Computed values

Calculations on Ta9MoNb2C6 (Cm) (near configuration) with DFT-PBEsol (remark: doubtful: the reference from which the result counts may be unsound) yield a defect–defect interaction energy (negative if attractive) of 0.081 eV.
Calculations on ZrMo3S7Cl (P1) (close pair) with PET-OMAD-S (machine-learned potential) (remark: doubtful: it includes the strain energy of another functional's geometry) yield a defect–defect interaction energy (negative if attractive) of 0.493 eV.
With HISS, we obtain for Ca3Ta3WN7Cl (Cm) (near configuration) (remark: doubtful: it includes the strain energy of another functional's geometry) a defect–defect interaction energy (negative if attractive) of -3.917 eV.
With r2SCAN+rVV10, we obtain for ZrSc7Pt4Zn2 (C2/m) (near configuration) (remark: doubtful: it includes the strain energy of another functional's geometry) a defect–defect interaction energy (negative if attractive) of 0.019 eV.
Calculations on Al7SiP6As2 (P1) (close pair) with PET-OMat-S (machine-learned potential) yield a defect–defect interaction energy (negative if attractive) of 0.673 eV.
Calculations on RuSi7Ge8 (Cm) (near configuration) with DFT-PBEsol (remark: doubtful) yield a defect–defect interaction energy (negative if attractive) of 0.257 eV.
With r2SCAN+D3(BJ), we obtain for Pt3Pd3S11Cl (Cm) (near configuration) a defect–defect interaction energy (negative if attractive) of 0.148 eV.
With HISS, we obtain for Ta5CdS12 (P31m) (middle dopant pair) (remark: doubtful: it includes the strain energy of another functional's geometry) a defect–defect interaction energy (negative if attractive) of -1.422 eV.
With r2SCAN+D3(BJ), we obtain for Bi3Sb9Se10Cl2Te6 (P1) (middle dopant pair) (remark: doubtful: the cells may differ in a second way, such as a distortion that only some of them made, so their differences needn't come from the stated change) a defect–defect interaction energy (negative if attractive) of -0.061 eV.
Calculations on Cs6Li9S2Br13 (P1) (middle dopant pair) with HISS (remark: doubtful: it includes the strain energy of another functional's geometry) yield a defect–defect interaction energy (negative if attractive) of -1.819 eV.
Calculations on Hf8AgAu7In8 (Fmm2) (close pair) with DFT-PBEsol yield a defect–defect interaction energy (negative if attractive) of 0.000 eV.
Calculations on Ba7ZrCa4Au4 (Cm) (middle dopant pair) with DFT-r2SCAN (remark: doubtful: the reference from which the result counts may be unsound) yield a defect–defect interaction energy (negative if attractive) of 0.019 eV.
With CHGNet 0.3.0+D3(BJ) (machine-learned potential), we obtain for In2Ta2CO7 (P1) (middle dopant pair) a defect–defect interaction energy (negative if attractive) of 0.068 eV.
With DFT-HSE06, we obtain for Rb2Sr4Bi2O9F (Cm) (far pair) (remark: doubtful: it includes the strain energy of another functional's geometry) a defect–defect interaction energy (negative if attractive) of -2.238 eV.
Calculations on Pd8Te7Cl (Pmm2) (middle dopant pair) with SevenNet-0 (machine-learned potential) (remark: doubtful: the cell's symmetry or starting geometry may have kept it from a lower structure) yield a defect–defect interaction energy (negative if attractive) of 0.164 eV.
With PET-OMat-S (machine-learned potential), we obtain for Mg8C8GeN15 (C2/m) (long dopant–dopant distance) a defect–defect interaction energy (negative if attractive) of 0.017 eV.